Q: What does BEEF-vdW give for a (001) film of Ta4NbC5 (about 9 Å thick, with Hf for the outermost Ta)?
A: The average DOS within approximately ±0.2 eV of the Fermi level is 0.192 states/eV per atom.

Q: What does DFT (PBEsol) give for La2Y2SnGeO (Cmcm)?
A: The average DOS within approximately ±0.4 eV of the Fermi level is 0.778 states/eV per atom and the enthalpy of mixing ΔH_mix from the I4/mmm end members La2Y2Sn2O and La2Y2Ge2O is 11.72 meV/atom.

Task: estimate the AM05 result for a (101)-oriented Ag3Cu2 surface (P4/nmm) (11.2 Å thick layer).
Answer: average DOS within approximately ±0.2 eV of the Fermi level 0.281 states/eV per atom

Task: estimate the r²SCAN-L result for Au7Sb3 (C2/m).
Answer: average DOS within approximately ±0.4 eV of the Fermi level 0.367 states/eV per atom